Simulation summary

Q: What does TM give for Al2 Ir2 Mn1 Pd1 Ti2 (P-4m2) (+1.6% biaxial strain in the (001) plane)?
A: The density of states within about 0.2 eV of the Fermi level is 0.348 states/eV per atom.

Task: estimate the rev-vdW-DF2 result for Hf2SnS4Te2 (P3m1) (-2.4% biaxial strain in the (0001) plane).
Answer: density of states within about 0.2 eV of the Fermi level 0.388 states/eV per atom, energy relative to the unstrained cell 10.36 meV/atom and mean in-plane stress, positive in tension -2.206 GPa

Q: What does SCAN give for Al2 Au2 Ni2 Ta1 Zr1 (P3m1)?
A: The density of states within about 0.2 eV of the Fermi level is 0.410 states/eV per atom.

Q: What does PBEsol give for NaInAs (C2/m)?
A: The density of states within about 0.2 eV of the Fermi level is 0.107 states/eV per atom.